Computed values

PBE+D3(BJ) gives TiSn₂S₂Se₄ (space group P3m1, trigonal) a cell volume per atom of 23.0 Å³/atom.

LDA gives AlVGe₂ (space group R3m, rhombohedral) a DOS near E_F (about ±0.2 eV) of 0.718 states/eV per atom and a mean Fermi speed of 4.404 10⁵ m/s.

r2SCAN predicts that bromargyrite (silver(I) bromide) (biaxially strained by +1% in the (111) plane) has a computed E_gap of 1.23 eV. Measurements on unstrained AgBr (rock-salt, Fm-3m) find a band gap of 2.7 eV.

PBEsol predicts that Co₂GeSi (space group Pmn2₁, orthorhombic) has an E_form of -0.44 eV/atom.

LDA gives YTlO₃ (space group R32, rhombohedral) (remark: without LO-TO splitting) a highest-frequency Γ mode without LO–TO splitting of 561 cm-1.

PBEsol predicts that TaMn2B6 (space group P6/mmm) has a DOS near E_F (about ±0.2 eV) of 0.291 states/eV per atom, a spin polarization near the Fermi level of -32.46 % and a maximum atom-resolved spin moment of 1.684 μ_B.

PBE gives tin triphosphide (SnP₃) (space group R3̄m, rhombohedral) (under 8 GPa pressure) a softest optical mode frequency at q = 0 (negative if unstable) of 62.84 cm-1.

MS2 gives Cu₂MnPbS₄ (space group I4̄2m, tetragonal) a magnetic moment of 0.42 μB/atom.

PBE gives TiMo₂C₃ (space group P6̄m2, hexagonal) a DOS near E_F (about ±0.4 eV) of 0.451 states/eV per atom.

PBE gives an ultrathin sheet of InSbSe₂Te a vacuum work function of 5.42 eV.

r2SCAN predicts that Fe₂CoNi₂ (space group I4mm, tetragonal) has a DOS near E_F (about ±0.2 eV) of 0.838 states/eV per atom, a spin polarization near the Fermi level of -67.53 % and a maximum atom-resolved spin moment of 3.135 μ_B.

PBE predicts that PrNi₄C₄ (space group P4₂/n, tetragonal) has an E_form of 0.14 eV/atom.

PBE predicts that WMo₂ (space group Fmmm, orthorhombic) has a bulk modulus of 274 GPa.

PBEsol predicts that MgZnSSe (space group P3m1, trigonal) has a ρ of 3.708 g/cm³, a mean nearest-neighbour (NN) spacing of 2.409 Å, a cell length a of 3.984 Å, a lattice constant c of 13.08 Å and a mean distance d_avg of the 4 nearest atoms from the Mg site of 2.481 Å.

optB88-vdW gives Rh₂NiCu (space group Cm, monoclinic) (under uniaxial strain of -0.75% in the [100] direction) a DOS near E_F (about ±0.2 eV) of 1.395 states/eV per atom and a mean Fermi speed of 2.106 10⁵ m/s.

PBE+D3(BJ) gives InGaSeTe (space group R3m, rhombohedral) an E_form of -0.33 eV/atom.

MACE-MPA-0 (machine-learned potential) predicts that Cu₂CoMnO₄ (space group I4̄m2, tetragonal) (biaxially strained by +1% in the (001) plane) (remark: doubtful: it relaxed to a cell whose proportions differ from the given one's by over 8%) has a strain-induced change in total energy of 1.629 meV/atom and a mean biaxial stress (tension positive) of 2.530 GPa.

PBE+D3(BJ) gives selenium (Se) (space group P3₁21, trigonal) (biaxially strained by +1% in the (0001) plane) (remark: doubtful) a mean clamped-ion dielectric constant of 19.73 and a direction-averaged n(0) of 4.442. Measurements on unstrained Se (P3121) find a refractive index of 2.79 (single crystal, at 1060 nm, in the basal plane, 293 K). Measurements on unstrained Se (trigonal, P3121) find an electronic permittivity of 12.8 (along c).

r2SCAN gives Co₅Ni₂SiGe₃ (space group P6̄m2, hexagonal) (under 6 GPa pressure) (remark: doubtful) a cell volume per atom of 11.5 Å³/atom.

PBEsol predicts that beryllium (Be) (space group P4₂/mnm, tetragonal) has a ρ of 1.881 g/cm³, a mean nearest-neighbour (NN) spacing of 2.146 Å, a cell length a of 3.743 Å, a lattice constant c of 2.272 Å and a minimum pair distance r_min around Be sites of 2.146 Å. Measurements on Be (P63/mmc) find a density of 1850 kg/m³ (at STP).

PBE+D3(BJ) gives SbTaC₂ (space group R3m, rhombohedral) an E_form of 0.61 eV/atom.

PET-OMat-S (machine-learned potential) predicts that AgLu₂Ge₂ (space group P4/mbm, tetragonal) has a Hill shear modulus of 53.79 GPa, a VRH Young's modulus of 132.7 GPa, a stiffness matrix element C11 of 132.2 GPa, a stiffness matrix element C12 of 64.33 GPa, a stiffness matrix element C13 of 47.86 GPa and a stiffness matrix element C33 of 162.3 GPa.

PBE+U predicts that GeZr₂O₆ (space group C222, orthorhombic) (remark: without LO-TO splitting) has a highest-frequency Γ mode without LO–TO splitting of 946 cm-1.

PBE gives In₂F (space group P3̄m1, trigonal) a ρ of 6.313 g/cm³, a mean nearest-neighbour (NN) spacing of 2.704 Å, a cell length a of 3.315 Å, a lattice constant c of 6.870 Å and a mean distance d_avg of the 3 nearest atoms from the In site of 2.704 Å.

PBEsol gives Sn₄GeC₃ (space group P4̄3m, cubic) (remark: doubtful: it includes the strain energy of another functional's geometry) an E_form of 0.83 eV/atom.

PBE predicts that Ni4S5F3 (space group Imm2) has a computed E_gap of 0.00 eV.

PBE gives TiNbCN (space group P4/mmm, tetragonal) (same cell size and shape as ZrNbCN) a DOS near E_F (about ±0.2 eV) of 0.442 states/eV per atom and a mean Fermi speed of 6.484 10⁵ m/s.

r2SCAN predicts that Pb₂ZrSnO₆ (space group Amm2, orthorhombic) (biaxially strained by -2% in the (100) plane) (remark: doubtful) has a hole effective mass (harmonic mean over directions) of 0.690 m0 and a strain-induced change in total energy of 11.14 meV/atom.

MACE-MPA-0+D3(BJ) (machine-learned potential) gives CdZnTe₂ (space group P3m1, trigonal) (biaxially strained by +1.6% in the (0001) plane) a strain-induced change in total energy of 4.239 meV/atom and a mean biaxial stress (tension positive) of 1.296 GPa.

SevenNet-l3i5 (machine-learned potential) gives Li3Co2VO6 (space group C2/m) (-1% uniaxial strain along [010]) a strain-induced change in total energy of 0.368 meV/atom and a uniaxial tensile stress (negative in compression) of -1.393 GPa.

MACE-MPA-0 (machine-learned potential) predicts that InGa₂AlP₄ (space group Amm2, orthorhombic) (biaxially strained by -1% in the (100) plane) has a strain-induced change in total energy of 2.159 meV/atom and a mean biaxial stress (tension positive) of -1.550 GPa.

PBE predicts that PtCd₂ (space group Fm3̄m, cubic) has a cell volume per atom of 22.5 Å³/atom.